DFT-PBEsol run on Cd₃Zn₃S₄Te₂ (space group P3m1), neutral Te-on-S antisite defect (site 2 of 4), 36-atom cell, from the pure elements finished: defect formation energy = 0.92 eV
DFT-PBEsol run on Mn₂Ge (space group P-62m) finished: incompressibility = 147 GPa
MS2 run on HfTa₂Si₂ (space group P4/mbm) finished: density of states N(E) averaged over approximately E_F ± 0.4 eV = 0.293 states/eV per atom
r²SCAN+SOC run on TiMoC (space group R3m), (11-20) surface, 4.5 Å film finished: specific surface energy = 3.18 J m⁻²
MACE-MPA-0 (machine-learned potential) run on Ba2Sr2Au2O (space group I4/mmm) finished: Hill-averaged shear modulus G_H = 9.31 GPa, E_VRH = 25.25 GPa, elastic stiffness constant C11 = 55.17 GPa, elastic stiffness constant C12 = 16.39 GPa, elastic stiffness constant C13 = 21.82 GPa, elastic stiffness constant C33 = 36.86 GPa
vdW-DF-cx run on Ba2PN3 (space group Cmcm), (110) surface, 16.4 Å film finished: ionization energy = 2.51 eV
DFT-PBEsol run on CoPd₄Al₅ (110) (space group P4/mmm), 4.2 Å film finished: theoretical energy band gap = 0.00 eV
DFT-PBEsol run on Co8FeRu5Ni2 (space group I-42m) finished: volume = 11.2 A^3/atom
DFT (r2SCAN) run on LaIrAl₂ (001) (space group Cmcm), 14.6 Å film finished: WF = 3.82 eV
DFT (r2SCAN) run on Sc2RhZn (space group P4/mmm), (110) surface, 6.8 Å film finished: density of states N(E) averaged over approximately E_F ± 0.2 eV = 0.874 states/eV per atom
DFT-PBEsol run on MgAu₈Al₂ (space group P-1), neutral Mg-on-Al antisite defect, 33-atom cell finished: density of states N(E) averaged over approximately E_F ± 0.4 eV = 0.248 states/eV per atom
DFT (LDA) run on PdAuAg₆ (space group P-6m2), Cu at the Au position, 1 in 6 finished: density of states N(E) averaged over approximately E_F ± 0.4 eV = 0.270 states/eV per atom
vdW-DF2 run on cubic TiS2 (space group Fd-3m), Lu substituting for Ti, 1 in 16 (remark: doubtful: it includes the strain energy of another functional's geometry) finished: ΔE_sub = -0.54 eV
HSE12s run on Ru₅Rh (space group R32) finished: density of states N(E) averaged over approximately E_F ± 0.4 eV = 0.720 states/eV per atom
r²SCAN+rVV10 run on CuMnBiSe₃ (010) (space group P2₁/m), 7.9 Å film (remark: not the ground state) finished: ionization energy = 5.24 eV
r²SCAN+SOC run on Ca₅RhPd₄ (110) (space group P4/mmm), 9.9 Å film (remark: doubtful: it includes the strain energy of another functional's geometry) finished: specific surface energy = 0.88 J m⁻²